Simulation summary

Crystal  Space group  Case  Theory  Result
HfZrCS  P-6m2  P_S (next to 6 Hf), 1-in-8 replacement  r²SCAN  substitution energy 0.84 eV
U2Ir2Sn (100)  P4/mbm  7.6 Å thick  r²SCAN  net moment 0.89 μB per atom
Sc2Mn2CSi2  I4/mmm  Ti_Sc, 1-in-10 replacement  GGA-PBEsol  density of states within about 0.4 eV of the Fermi level 0.797 states/eV per atom; spin polarisation near the Fermi level -2.89 %; net spin moment of the cell 5.646 μB; largest spin moment on one atom 0.557 μB
Ti3Mo  Fm-3m  -  WC  density of states within about 0.4 eV of the Fermi level 1.785 states/eV per atom; spin polarisation near the Fermi level 5.48 %; largest spin moment on one atom 0.604 μB
Mg3Ir2PdIn3  -  (10-10)-oriented film, about 13 Å thick, orientation given in the ordered crystal's axes, with mercury in place of the outermost indium  GGA-PBEsol  mean distance to the nearest neighbour 2.703 Å; height between the outermost atoms 11.60 Å; distance from a replaced site to the nearest atom of the rest of the film 2.726 Å
InAl4As4Sb  Imm2  -  B1WC  theoretical band gap 1.31 eV
HgZn4S3Se2 (100)  Imm2  3.9 Å thick  HSE  theoretical smallest direct gap 2.945 eV
Pb4Cd2S3Se3  C2/m  -  HISS+SOC  theoretical smallest direct gap 1.111 eV; hole mass (harmonic mean over directions) 0.249 m_e
Mn  Cmcm  H_i (q = 0), 24-atom supercell, referenced to the pure elements  r²SCAN  defect formation energy -0.12 eV
Au4AgCu2Sn5  P3m1  Va_Cu (q = 0) (next to 3 Ag, 2 Au and 3 Sn), 36-atom supercell, referenced to the pure elements  r2SCAN+D3(BJ)  defect formation energy 0.32 eV
BaCuAlSi2 (100)  I-4m2  8.7 Å thick  r²SCAN  work function 3.28 eV
Cu2SiTe3  Fdd2  Sb substituting for Si, 1 in 4  r²SCAN  lattice constant a 8.433 Å; lattice constant b 25.37 Å; lattice constant c 12.02 Å; mean distance from the doped site to its 4 nearest neighbours 2.913 Å; change in volume per atom 2.805 %